Computed values

| Formula | Space group | Case | Theory | Density of states within about 0.2 eV of the Fermi energy [states/eV per atom] | ⟨v_F⟩ [10⁵ m/s] | E_strain [meV atom⁻¹] | Tension-positive uniaxial stress [GPa] |
|---|---|---|---|---|---|---|---|
| NbPt2 | Immm | +3% uniaxial strain along [010], other dimensions held | r²SCAN+SOC | 0.544 | 6.086 | 16.35 | 10.60 |